Computed values

At the HSE06 + one-dimensional multiphonon theory level, a silicon vacancy in zircon-type O4SiZr (total spin moment of 0 μB in the -2 charge state and 1 μB in the -3 charge state, with a metastable structure in the -3 charge state) (remark: one charge is never the lowest (negative U); the repulsion is overstated; such values missed their lab check badly, and real capture can be far faster) shows a direct NMP electron capture cross section, 300 K, charge state -2 of 3.1e-22 cm², a direct NMP electron capture cross section, 150 K, charge state -2 of 2.2e-24 cm², a direct NMP electron capture cross section, 450 K, charge state -2 of 3.1e-21 cm², a Cn (300 K, direct multiphonon capture, defect charge q = -2 before capture) of 1.7e-15 cm³/s and a local Arrhenius activation energy of the electron-capture cross-section σn at about 300 K, trap charge -2 before capture of 0.16 eV.
According to HSE06 + one-dimensional multiphonon theory, boron on the nitrogen site in h-BN in P63/mmc (overall spin moment 1 μB when the defect charge is +1, 0 μB when it is 0) (remark: one vibration describes it poorly; depends on where the coupling is taken; such values missed their lab check badly, and real capture can be far faster) has a direct multiphonon hole capture cross-section at 300 K, charge state 0 of 8.1e-15 cm², a direct multiphonon hole capture cross-section at 150 K, charge state 0 of 1.3e-14 cm², a direct multiphonon hole capture cross-section at 450 K, charge state 0 of 5.9e-15 cm², a hole capture coefficient Cp at 300 K by direct multiphonon capture, initial charge state 0 of 6.1e-08 cm³/s and an Ea(σp) near 300 K, q = 0 before capture of -0.02 eV.
At the DD-r²SCAN + one-dimensional multiphonon theory with HSE06 coupling level, a scandium dopant on a titanium site in anatase (O2Ti) (overall spin moment 1 μB when the defect charge is 0, 0 μB when it is -1) (remark: the same atoms are lower as another defect; the host also self-traps holes; from an extrapolated curve; near or past the s-wave limit, so it only shows fast capture; such values missed their lab check badly, and real capture can be far faster) shows a direct multiphonon hole capture cross-section at 300 K, charge state -1 of 4.1e-14 cm².
At the HSE06 + one-dimensional multiphonon theory level, a magnesium dopant on a silicon site paired with a phosphorus dopant on a silicon site in α-quartz O2Si in P3221 (overall spin moment 1 μB when the defect charge is 0, 0 μB when it is -1) (remark: other routes probably dominate; such values missed their lab check badly, and real capture can be far faster) shows a direct multiphonon hole capture cross-section at 300 K, charge state -1 of 3.8e-18 cm², a direct multiphonon hole capture cross-section at 150 K, charge state -1 of 5.6e-18 cm², a direct multiphonon hole capture cross-section at 450 K, charge state -1 of 4.1e-18 cm², a hole capture coefficient Cp at 300 K by direct multiphonon capture, initial charge state -1 of 2.1e-11 cm³/s and an Ea(σp) near 300 K, q = -1 before capture of 0.00 eV.